DFT results

Crystal, Symmetry, Case, Functional, Remark, Result
InGaZnO4, P2/m, "Os-on-Ga substitution (OsGa), ordered-cation model, ground-state structure for each q", DD-r²SCAN, not checked against measurements, (3+/2+) thermodynamic transition level above the valence band edge 1.47 eV; ∂(ε(+3/+2) − E_VBM)/∂P -33 meV/GPa; rate of change with pressure of E_C − E_T for the (+3/+2) level 56 meV/GPa
Cu2O(100) with 5.6 bridging OH per nm² (a model of copper's native oxide), -, "reaction butanal → butanal* (bound by its C and its O), 1.43 nm² cell", r²SCAN+rVV10, -, "length of the C-O bond created by the reaction, measured in the product 1.42 Å; length of the O-Cu bond created by the reaction, measured in the product 1.84 Å"
TiBr2* -> TiBr* + Br* on γ-TiAl(110) with Al termination, -, -, harmonic transition-state theory on rev-vdW-DF2, this method missed its lab check on barriers, "decadic logarithm of the forward rate coefficient in s⁻¹ at 200 °C 3.6; decadic logarithm of the forward rate coefficient in s⁻¹ at 300 °C 5.2; decadic logarithm of the forward rate coefficient in s⁻¹ at 400 °C 6.2; log₁₀(k_−1/s⁻¹), reverse step, per site with θ = 1 for each reacting adsorbate, T = 300 °C 11.3"
gas-phase reaction CH3F → CHF + H2, -, -, rev-vdW-DF2//ωB97M-V, the same calculation in ωB97M-V missed its lab check on main-group barriers; the saddle lies below the separated products, enthalpy of activation at 298 K for a single step 378.0 kJ mol⁻¹
monoclinic ZrO2, P21/c, interstitial Ta, HSE06, "a lower state may be missing; spin-orbit coupling matters here, and is left out; less sure for a partly filled d or f shell; a charge may not be stable; the host's gap may be too narrow; this method missed its lab check", (4+/3+) thermodynamic transition level above the valence band edge 3.24 eV; (4+/3+) thermodynamic transition level below the conduction band edge 2.03 eV; (3+/2+) thermodynamic transition level above the valence band edge 3.27 eV; (3+/2+) thermodynamic transition level below the conduction band edge 1.99 eV
As-for-Si substitution at the (011) twin interface in MnP-type NiSi, -, A = 0.66 nm² per solute, PBEsol, not checked against measurements, "minimum segregation energy over all sites, relative to a substitutional site in bulk NiSi (negative if bound) -0.06 eV"
gaseous SnCl2(NH2)2, -, name: diamidodichlorotin, r²SCAN-D4//ωB97X-D3(BJ), not checked against measurements, vertical ionization energy 9.67 eV; IP_ad 9.10 eV; E(neutral) − E(anion) with both at the neutral equilibrium geometry 0.24 eV; EA (adiabatic) 1.73 eV; VDE of the anion 2.87 eV
gaseous MoO2Cl(OtBu), -, name: (tert-butoxo)chlorodioxomolybdenum, ωB97M-V without VV10//ωB97X-D3(BJ), not checked against measurements, "α_iso (static, electronic) 16.6 Å3"